First-principles data

With r²SCAN+rVV10, we obtain for Li1 P2 Sn2 in R$\bar{3}$m, rhombohedral a ρ of 4.29 g/cc, an atomization energy per atom of 3.34 eV per atom and an electronic density of states at the Fermi level N(E$_{F}$) of 0.198 per eV per atom. Calculations on selenium(IV) oxide (SeO$_{2}$) in Ama2, orthorhombic with the Bethe-Salpeter equation (on r²SCAN's bands) yield a lowest singlet exciton binding energy from the Bethe–Salpeter equation of 1.146 eV, an E(first bright exciton) − E(S$_{1}$) of 0.000 meV, a splitting between the lowest singlet and the first non-dark singlet of 0.000 meV, a total oscillator strength of the first bright excitonic transition of 3.60 per nm³, a first bright exciton's oscillator strength in its most strongly absorbed polarisation of 10.8 per nm³ and a ΔE$_{ST}$ of 448.6 meV. Calculations on Mg1 Pd1 in P4/mmm, tetragonal with r2SCAN yield a ρ of 6.93 g/cc, an E$_{compound}$ − E$_{competing}$ phases of -79 meV/atom, an atomization energy per atom of 3.62 eV per atom and an electronic density of states at the Fermi level N(E$_{F}$) of 0.33 per eV per atom. With r2SCAN, we obtain for half-Heusler TiIrAs in F-43m (temperature: 300) a Γ$_{4ph}$/Γ$_{total}$ of heat-carrying phonons at 300 K (r2SCAN, BTE) of 3 % and a mean free path above which phonons carry half of the heat at 300 K (Boltzmann transport, r²SCAN) of 84.3 nm.